| Crystal | System | Method | Remark | Result |
|---|---|---|---|---|
| adsorbed HCOOH splitting into adsorbed HCO and OH on Ir(111) predosed with 1.9 (EtCp) per nm² | supercell area of 1.61 nm² | rev-vdW-DF2 | this method missed its lab check on clean surfaces' barriers; it binds differently on the clean surface; the clean surface's cell may differ in width | ETS(covered) − ETS(clean), both relative to the gas phase 0.05 eV |
| (01-12) surface of InF3 | reaction In* + 3 F* + H2O(g) → In vacancy + InF2(OH)(g) + HF(g) at a top In atom (originally bonded to 6 F), 1.17 nm² supercell | HSE06-D3(BJ)//r2SCAN+rVV10 | r2SCAN+rVV10 missed its lab check on which materials etch | overall reaction energy, normalised to the number of atoms removed 5.08 eV |
| amorphous In-Ga oxide (In:Ga = 3:1) | Ga atom (with a share of the trapped electrons; neighbours O at 1.84, 1.85 and 2.01 Å; nearest metal In at 2.68 Å; 1.64 Å from the defect) at an O vacancy (charge 0; the missing O was bonded to 2 In and 1 Ga; nearest metals In at 1.6 Å, Ga at 1.6 Å, In at 2.3 Å, In at 3.2 Å and Ga at 3.5 Å) | LAK ΔSCF on r2SCAN geometries | not checked against measurements; a learned potential made the glass | ΔBE(Ga 2p) relative to the Ga mean in the defect-free film -0.36 eV |
| alpha-molybdenum ditelluride | substitutional Mg on the Mo site (Mg_Mo) | r2SCAN+rVV10 with HSE06 band edges | - | charge-state transition level (-1/0) referenced to the VBM 0.37 eV; charge-state transition level (-1/0) under the CBM 0.82 eV; charge-state transition level (-2/-1) referenced to the VBM 0.85 eV; charge-state transition level (-2/-1) under the CBM 0.34 eV |
| the reaction SiH3CH3* → SiH2CH3* + H* on Si-terminated IrSi(011) (axes b < a < c) precovered with 8.9 CH3 per nm² | 1.57 nm² cell | optB88-vdW//rev-vdW-DF2 | the same calculation in rev-vdW-DF2 missed its lab check on clean surfaces' barriers; the layer has a lower arrangement that the search missed; counts from the reactant's rearranged layer; the top may be too high, as its layer is in a higher form than the reactant's | reverse reaction barrier with respect to separately adsorbed products 2.84 eV; transition-state energy relative to the gas-phase reactant 1.92 eV |
| gas-phase dissociation MnCp(C2H4)(CO)2 → MnCp(C2H4)(CO) + CO | - | r2SCAN-D4//ωB97X-D3(BJ) | not checked against measurements; the double hybrid and the other functionals disagree; a ground state's spin is unsure | dissociation energy at 0 K 1.89 eV |
| gaseous SbMe2(NiPr2) | name: (diisopropylamido)dimethylantimony | ωB97M-V without VV10//ωB97X-D3(BJ) | not checked against measurements | mean static electronic polarizability ⟨α⟩ 22.5 Å3 |
| rock-salt SrO with 4 Be for Sr in 16 formula units | one quasi-random cell, stress-free | PBEsol | not checked against measurements | energy with respect to 0.75 rock-salt SrO + 0.25 wurtzite BeO 262.7 meV per formula unit |